DFT results

At the r²SCAN level, NbRh (space group P4/mmm, no. 123) shows a lowest formation energy of an AB + BA antisite defect pair of 1.27 eV.
According to HSE, Sr2Bi2O5 (space group Pnma, no. 62) (elements: metals) has a lowest formation energy of an AB + BA antisite defect pair of 1.67 eV.
At the r²SCAN level, Tb6InSi2 (space group Immm, no. 71) shows a lowest formation energy of an AB + BA antisite defect pair of 0.97 eV.
At the r²SCAN level, Ba2SnAs4 (space group I-42d, no. 122) (elements: metals) shows a lowest formation energy of an AB + BA antisite defect pair of 1.07 eV.
At the r²SCAN level, Y2RuPd (space group P4/mmm) shows a lowest formation energy of an AB + BA antisite defect pair of 0.62 eV.
According to r2SCAN+rVV10, CsYTe4 (space group P4/nmm, no. 129) has a lowest formation energy of an AB + BA antisite defect pair of 2.03 eV.
According to r²SCAN, LaHf3N4 (space group P63/mmc, no. 194) has a lowest formation energy of an AB + BA antisite defect pair of 2.45 eV.
According to r²SCAN, YSc2Si2 (space group I4/mmm, no. 139) (elements: metals) has a lowest formation energy of an AB + BA antisite defect pair of 1.49 eV.
According to r²SCAN, YPd (space group Pnma, no. 62) (elements: metals) (remark: another defect is cheaper) has a lowest formation energy of an AB + BA antisite defect pair of 4.68 eV.
According to r2SCAN+rVV10, KNbTe2 (space group R3m, no. 160) (elements: metals) has a lowest formation energy of an AB + BA antisite defect pair of 4.16 eV.
At the r²SCAN level, ScCu2Si2 (space group I4/mmm) (elements: metals) shows a lowest formation energy of an AB + BA antisite defect pair of 1.55 eV.
At the r²SCAN level, Y4N2Te3 (space group C2/m) (elements: metals) (remark: another defect is cheaper) shows a lowest formation energy of an AB + BA antisite defect pair of 6.96 eV.
According to r²SCAN, NiPt2 (space group Pnma, no. 62) has a lowest formation energy of an AB + BA antisite defect pair of 0.09 eV.
At the r²SCAN level, SmMgSn (space group I4/mmm, no. 139) (elements: metals) shows a lowest formation energy of an AB + BA antisite defect pair of 2.02 eV.
According to DFT-LDA, Cu2NbSi (space group Cmcm, no. 63) (elements: metals) has a lowest formation energy of an AB + BA antisite defect pair of 1.12 eV.
At the r²SCAN level, WSi2P4 (space group P21/m, no. 11) shows a lowest formation energy of an AB + BA antisite defect pair of 4.19 eV.